Simulation summary

Within r2SCAN+rVV10, InSiHS (space group P-3m1) (remark: or more) is found to have a maximum eigenvalue of the hole effective-mass tensor of 50 mₑ.
LiCd2InTe4 (space group I-42m) was studied in r2SCAN+rVV10, where its maximum eigenvalue of the hole effective-mass tensor equals 0.66 mₑ, its VB1–VB2 splitting at the VBM equals 0.01 eV, its closest approach in energy of the next band to the lowest conduction band in the vicinity of the CBM equals 1.07 eV, its smallest energy separation to the next band among states near the valence band maximum equals 0.00 eV, its splitting between the spin-up and spin-down conduction band minima equals 0.00 eV and its splitting between the spin-up and spin-down valence band maxima equals 0.00 eV.
BaYCuSe3 (space group Cmcm) was studied in r2SCAN+rVV10, where its maximum eigenvalue of the hole effective-mass tensor equals 1.44 mₑ, its VB1–VB2 splitting at the VBM equals 0.09 eV, its closest approach in energy of the next band to the lowest conduction band in the vicinity of the CBM equals 0.47 eV and its smallest energy separation to the next band among states near the valence band maximum equals 0.02 eV.
reidite-type HfSiO4 was studied in r2SCAN meta-GGA, where its maximum eigenvalue of the hole effective-mass tensor equals 9.17 mₑ, its VB1–VB2 splitting at the VBM equals 0.00 eV, its closest approach in energy of the next band to the lowest conduction band in the vicinity of the CBM equals 0.00 eV and its smallest energy separation to the next band among states near the valence band maximum equals 0.00 eV.